When Zn2NiLi6Si3 (#44) (pair: Ni Zn) is calculated with PET-OMATPES, in a cluster expansion on structures that the potential relaxed and DFT didn't (remark: not scaled to DFT), the proportion of anti-site defects at 1000 K (MLIP-based CE, DFT-scaled) is 66.7 % and the DFT-scaled ordering energy (ML potential cluster expansion) is 4 meV per atom.
When MgCuGe (P4/nmm) (pair: Cu Ge) is calculated with PET-MAD scaled to r2SCAN+rVV10, in a cluster expansion on structures that the potential relaxed and DFT didn't, the proportion of anti-site defects at 1000 K (MLIP-based CE, DFT-scaled) is 0.0 % and the DFT-scaled ordering energy (ML potential cluster expansion) is 197 meV per atom.